DFT results

| compound | space group | functional | computed band gap [eV] |
|---|---|---|---|
| As3B4Sb | P-43m, no. 215 | HSE | 1.69 |